DFT results

The V_Pd–C complex in Pd₂Si (P6̄2m) (lowest-energy Pd site) was studied in PBEsol on rescaled r2SCAN geometries (remark: not checked against measurements), where its log10 of the vacancies per host atom needed to trap half of the C (100 °C) equals -3.2, its log10 of the vacancies per host atom needed to trap half of the C (400 °C) equals -2.2 and its log10 of the vacancies per host atom needed to trap half of the C (800 °C) equals -1.8. Within PBEsol on rescaled r2SCAN geometries, C trapped at a vacancy in Ag (Fm-3m) (remark: not checked against measurements; a site further from the vacancy may bind it more) is found to have a log10 of the vacancies per host atom needed to trap half of the C (100 °C) of -1.0, a log10 of the vacancies per host atom needed to trap half of the C (400 °C) of -1.0 and a log10 of the vacancies per host atom needed to trap half of the C (800 °C) of -0.9.